Calculations on a (100) slab of YTi₂Ir₂ (slab thickness of about 8 Å, indexed in the ordered cell, Ir atoms nearest the surface replaced with Pt) with HSE06 yield a calculated VBM–CBM gap of 0.00 eV.
Calculations on trigonal HfV₃In₂C₂ (space group P3m1) with mBEEF yield an electronic DOS in a window of about ±0.4 eV centered on the Fermi energy of 0.628 states/eV per atom.
Calculations on orthorhombic Ba₂NiO₄ (space group Fmmm) with PBEsol yield a volume of 14.1 Å3/atom.
Calculations on Sb substituting for Pd (10-fold site) in Pd3S (space group Cmcm) (8.33% Sb) with HISS yield an electronic DOS in a window of about ±0.4 eV centered on the Fermi energy of 0.311 states/eV per atom.
Calculations on a neutral As vacancy (site 4 of 4) in Ga2Al2PAs3 (space group Cm) (32-atom cell) with r2SCAN+D3(BJ)-ATM yield a calculated highest occupied to lowest unoccupied eigenvalue gap of 0.000 eV.
Calculations on the (112̄0) rhombohedral TiPt₂Al₄ surface (space group R3̄m) (thickness t = 10.7 Å) with MVS yield a magnetic moment per atom of 0.03 Bohr magnetons per atom.
Calculations on the (010) orthorhombic Au₃In₂Bi surface (space group Cmcm) (thickness t = 7.7 Å) with PBEsol yield a surface energy σ of 0.73 J/m2.
Calculations on FeB2O4 (space group C2/c) with r2SCAN+rVV10 (remark: not the ground state) yield a maximum spin magnetic moment on a single atom of 3.611 Bohr magnetons.
Calculations on the (010) surface of IrCu (space group C2/m) (8.0 Å film) with HSE06 yield an electronic DOS in a window of about ±0.2 eV centered on the Fermi energy of 0.493 states/eV per atom.
Calculations on PtGeS2Se (space group C2/m) with r2SCAN+rVV10 yield an a of 14.47 Å, a lattice parameter b of 3.525 Å and a unit-cell parameter c of 9.415 Å.
With r2SCAN, we obtain for orthorhombic Cs₂K₄IBr₅ (space group Cmmm) a shear modulus (VRH average) of 6.32 GPa, a Young's modulus E in the Hill approximation of 16.29 GPa, an energy relative to the composition-weighted average of CsK₂Br₃ and CsK₂I₃ in their I4/mmm forms of 20.70 meV/atom, a Poisson's ratio ν_H in the Hill approximation of 0.289, a polycrystalline longitudinal elastic wave velocity v_l of 2.651 km s⁻¹ and a S-wave velocity of the polycrystalline material of 1.444 km s⁻¹.
With r2SCAN, we obtain for rhombohedral Ag₅Cu₄ (space group R3) an a of 4.817 Å and a unit-cell parameter c of 19.94 Å.
Calculations on orthorhombic HfZr₅AlAs₂ (space group Amm2) with LAK (remark: doubtful: it includes the strain energy of another functional's geometry) yield an energy relative to the composition-weighted average of Zr₆AlAs₂ and Hf₆AlAs₂ in their P6̄2m forms of 19.45 meV/atom.
With HSE06, we obtain for the (110) tetragonal Hf₃Cu surface (space group P4/mmm) (thickness t = 4.4 Å) (remark: doubtful: it includes the strain energy of another functional's geometry) a surface energy σ of 1.73 J/m2.
Measurements on bulk Sc2O3 (Ia-3) find a band gap of 5.7 eV. Calculations on the (100) Gd2S3-type Sc₂O₃ surface (thickness t = 11.2 Å) with mBEEF yield a calculated VBM–CBM gap of 3.24 eV.
With r2SCAN, we obtain for gold replacing beryllium (Au_Be) (site 1 of 2) in tetragonal ordered BeSn₀.₅Si₀.₅P₂ (space group I4̄) (substituted fraction x = 1/10) an a of 5.275 Å, a unit-cell parameter c of 10.67 Å, an average nearest-neighbor distance at the 4-coordinate dopant site of 2.394 Å and a relative change in mean atomic volume of 1.726 %.
With PET-OMAD-S (machine-learned potential), we obtain for Tl3InCu2Cl4Br4 (space group Amm2) a volume of 25.6 Å3/atom.
With BEEF-vdW, we obtain for radium replacing rubidium (Ra_Rb) in alpha-RbN₃ (substituted fraction x = 1/8) a ΔE_sub of 0.98 eV.
Calculations on the (010) surface of WGeAs (space group C2/m) (9.8 Å film) with PET-MAD-S 1.6 (machine-learned potential) yield a surface energy σ of 1.74 J/m2.
Calculations on strontium replacing lanthanum (Sr_La) in tetragonal LaYRu₂Si₂ (space group P4mm) (12.5% Sr doping) with r2SCAN yield an a of 4.230 Å, a unit-cell parameter c of 6.883 Å, an average nearest-neighbor distance at the 10-coordinate dopant site of 3.265 Å and a relative change in mean atomic volume of 0.361 %.
Calculations on Pt12SiGe3 (space group P-42m) with PBEsol (remark: doubtful: the cell and its end members may not have kept one structure) yield an energy relative to the composition-weighted average of Pt₃Ge and Pt₃Si in their I4/mcm forms of 2.739 meV/atom.
With PBEsol, we obtain for Sr2Pt2GaAl (space group C2/c) an a of 8.762 Å, a lattice parameter b of 14.23 Å and a unit-cell parameter c of 6.173 Å.
With r2SCAN, we obtain for the (101̄0) rhombohedral MgPb₃S₂Se₂ surface (space group R3̄m) (thickness t = 4.7 Å) a calculated E_g (direct) of 1.985 eV.
Calculations on the (101) tetragonal IrCoGe₄ surface (space group P4/mmm) (thickness t = 6.6 Å) with r2SCAN yield an E_vac − E_F of 4.80 eV.